Crystal & Symmetry & Method & Remark & Net magnetic moment [μB/atom] \\
\hline
BaCr2Te4 & P-1, triclinic & r2SCAN+rVV10 & the magnetic order is undecided & 0.9 \\
ZrGe2N4 & P-3m1, trigonal & r2SCAN & - & 0.0 \\
MgMnN2 & Pnma, orthorhombic & r2SCAN & - & 0.0 \\
Cs2Mn2InAsF6 & C2221, orthorhombic & r2SCANh & - & 0.0 \\
BiAuSc2O6 & C2/m & r2SCAN+rVV10 & - & 0.0 \\
WSi2O7 & P4bm, tetragonal & r2SCAN+rVV10 & - & 0.0 \\
AlP3O6N2 & C2, monoclinic & r2SCAN+rVV10 & - & 0.0 \\
perovskite SmTaON2 & - & r2SCAN+rVV10 & 4f moments left out & 0.0 \\
CoC & P-3m1 & r2SCAN+rVV10 & the magnetic order is undecided & 0.9 \\
InNbWN4 & Pmma, orthorhombic & r2SCAN & the magnetic order is undecided & 0.0 \\
TlGaO3 & P63/mmc, hexagonal & r2SCANh & - & 0.0 \\
NiSb3O6 & Pbam, orthorhombic & r2SCAN+U+rVV10 & - & 0.0 \\
NaMn3O6 & Cmcm & r2SCAN+U+rVV10 & - & 0.0 \\
CrGe4 & C2 & r2SCAN & - & 0.0 \\
Li3Fe2(PO4)3 & P21/c, monoclinic & r2SCAN+U & - & 0.0 \\
GeSiO4 & I-4 & r2SCAN & - & 0.0 \\
AuAlSi2 & P3m1, trigonal & r2SCAN & - & 0.0 \\
ScInN2 & P-4m2 & r2SCAN & - & 0.0 \\
Mn3Ag & Cmcm, orthorhombic & r2SCAN & - & 1.0 \\
NaHg4SbTe3 & I-4c2, tetragonal & r2SCAN+rVV10 & - & 0.0 \\
V2P & P-62m, hexagonal & r2SCAN & - & 0.0 \\
MgC & Pma2, orthorhombic & r2SCAN+rVV10 & - & 0.0 \\
CoRuO2(BO3) & P21/c, monoclinic & r2SCAN+U & - & 0.0 \\
K8Os3Nb5O24 & I4/mmm & r2SCAN & - & 0.1 \\
Ti3PtP2 & Imm2, orthorhombic & r2SCAN+rVV10 & - & 0.0 \\
NbWO4 & P21 & r2SCAN & - & 0.0 \\
SrInAlO4 & R-3, rhombohedral & r2SCAN & - & 0.0 \\
Sr2CuNiCoFeN4 & Pccm, orthorhombic & r2SCAN & - & 0.0 \\
CsBiTe2 & R-3m, rhombohedral & r2SCAN+rVV10 & - & 0.0 \\
ZrTi2Co & Pnma, orthorhombic & r2SCAN & - & 0.0 \\
V8MoGe & P2/m & r2SCAN & the magnetic order is undecided & 0.0 \\
La4Zn5P & P2/m, monoclinic & r2SCAN & the magnetic order is undecided & 0.1 \\